[DFT-PBE] (100) orthorhombic MgCd3HgTe5 surface (space group Imm2), 4.7 Å film: surface energy per unit area = 0.2 J/m^2
[RPBE] white tin (Sn), (110) face, 12.4 Å film (remark: doubtful: it includes the strain energy of another functional's geometry): surface energy per unit area = 0.3 J/m^2 [expt.: Sn (I41/amd): mean surface energy = 0.673 J/m² (at melting point, in vacuum, zero creep)]
[PW91] (010) orthorhombic TiCrH surface (space group Amm2), 8.0 Å film (remark: doubtful: it includes the strain energy of another functional's geometry): surface energy per unit area = 2.2 J/m^2
[DFT-PBE] (110) chalcopyrite LiInTe2 surface, 11.5 Å film: surface energy per unit area = 0.3 J/m^2
[PET-MAD-S 1.6+D3(BJ) (machine-learned potential)] (11-20) trigonal InGaN2 surface (space group P3m1), 5.0 Å film: surface energy per unit area = 1.7 J/m^2
[DFT-PBEsol] (110) tetragonal CuZr2 surface (space group I4/mmm), 11.3 Å film: surface energy per unit area = 1.9 J/m^2
[DFT-PBEsol] (100) TiSi2-type TiGe2 surface, 6.3 Å film: surface energy per unit area = 1.8 J/m^2
[DFT-PBEsol] Ta3Mo2 (space group Fmmm), (010) surface, 4.6 Å film: surface energy per unit area = 2.8 J/m^2